First-principles data

r2SCAN+rVV10 run on Sr-Mg-In compound SrMg4In8 (#12), neutral Mg interstitial (Mg_{i}), 26-atom cell, from the pure elements finished: defect formation energy = 0.9 eV
r2SCAN+rVV10 run on PbN2S2 (#19), neutral Pb vacancy (VPb), 40-atom cell, from the pure elements finished: defect formation energy = 3.2 eV
vdW-DF3-opt2 run on Hf2TaNb3C6 (P-3m1), neutral C vacancy (next to 6 Nb), 48-atom cell, from the pure elements (remark: doubtful: it includes the strain energy of another functional's geometry) finished: defect formation energy = 0.3 eV
DFT-LDA run on Ti2TaGe2 (titanium tantalum germanide) (#127), neutral Ta vacancy (VTa), 30-atom cell, from the pure elements (remark: doubtful: it includes the strain energy of another functional's geometry) finished: defect formation energy = 2.9 eV
vdW-DF-cx run on LiRuBi2O6 (lithium ruthenium bismuth oxide) (#146), neutral Bi vacancy (VBi) (site 1 of 2), 30-atom cell, from the pure elements (remark: not the ground state; doubtful: it includes the strain energy of another functional's geometry) finished: defect formation energy = 4.1 eV
DFT (r2SCAN) run on Y-Nb-Fe compound YNb3Fe8 (#156), neutral Nb vacancy (VNb) (next to 12 Fe and 4 Nb), 36-atom cell, from the pure elements finished: defect formation energy = 3.2 eV
BLYP run on YZrPSe (R3m), neutral Y vacancy, 28-atom cell, from the pure elements (remark: doubtful: it includes the strain energy of another functional's geometry) finished: defect formation energy = 2.2 eV
MACE-MPA-0 (machine-learned potential) run on copper sulphate, neutral Cu vacancy (VCu) in a sheet, 24-atom cell, from the pure elements finished: defect formation energy = 1.9 eV
DFT (PBEsol) run on Sc3In3AlN7 (scandium indium aluminum nitride) (#160), neutral N vacancy (VN) (site 3 of 7), 42-atom cell, from the pure elements finished: defect formation energy = 4.1 eV
DFT (r2SCAN) run on Rh6HfGe3P (#187), neutral Rh vacancy (VRh) (11-fold site), 33-atom cell, from the pure elements finished: defect formation energy = 1.4 eV
DFT (r2SCAN) run on Au6Ag5Cu (Immm), neutral Cu-on-Ag antisite (site 1 of 3), 36-atom cell, from the pure elements finished: defect formation energy = 0.3 eV
hybrid DFT (HSE06) run on Sc3PtGa5 (P-62m), neutral Ga-on-Sc antisite, 27-atom cell, from the pure elements (remark: doubtful: it includes the strain energy of another functional's geometry) finished: defect formation energy = 2.5 eV
DFT (r2SCAN) run on hexagonal Laves phase Ir2Mg, neutral Ir vacancy (VIr) (12-fold site), 36-atom cell, Ir-rich finished: defect formation energy = 1.2 eV
optB86b-vdW run on Ru-Ni-Zn compound RuNi6Zn (#123), neutral Ru vacancy (VRu), 32-atom cell, from the pure elements (remark: doubtful: it includes the strain energy of another functional's geometry) finished: defect formation energy = 1.0 eV
PET-OMat-S (machine-learned potential) run on Cr2NbMoN4 (chromium niobium molybdenum nitride) (#156), neutral N interstitial (N_{i}), 32-atom cell, from the pure elements finished: defect formation energy = 2.3 eV
HSE06+D3(BJ) run on TiSn4Se10 (titanium tin selenide) (#164), neutral Se vacancy (VSe) (site 5 of 5), 45-atom cell, from the pure elements (remark: doubtful: it includes the strain energy of another functional's geometry) finished: defect formation energy = 1.7 eV
DFT (r2SCAN) run on Mo2CrPtN (molybdenum chromium platinum nitride) (#123), neutral Pt vacancy (VPt), 30-atom cell, from the pure elements (remark: doubtful) finished: defect formation energy = 2.6 eV
PET-OMat-S (machine-learned potential) run on BaNi2Si (P63/mmc), neutral Ni vacancy, 32-atom cell, from the pure elements finished: defect formation energy = 0.9 eV
SevenNet-l3i5 (machine-learned potential) run on Cd2HgTe3 (cadmium mercury telluride) (#156), neutral Cd vacancy (VCd) (site 4 of 4), 36-atom cell, from the pure elements finished: defect formation energy = 1.5 eV
DFT (r2SCAN) run on Ru-Cu-Al compound Ru2CuAl3 (#129), neutral Al vacancy (VAl) (8-fold site), 24-atom cell, from the pure elements finished: defect formation energy = 2.4 eV
DFT (r2SCAN) run on BaH4O3 (#26), neutral O interstitial (O_{i}), 32-atom cell, from the pure elements finished: defect formation energy = 1.0 eV
r2SCAN-L run on Y4AsTe3 (Cmmm), neutral N interstitial, 32-atom cell, from the pure elements (remark: doubtful: it includes the strain energy of another functional's geometry) finished: defect formation energy = -1.4 eV
rVV10 run on PtSeTe (#164), neutral Se on the Pt site (SePt) (next to 3 Se and 3 Te), 36-atom cell, from the pure elements finished: defect formation energy = 1.4 eV
TM run on Sr2Ir4AlGe3 (P-4m2), neutral Ir vacancy (site 1 of 3), 30-atom cell, from the pure elements (remark: doubtful: it includes the strain energy of another functional's geometry) finished: defect formation energy = 1.8 eV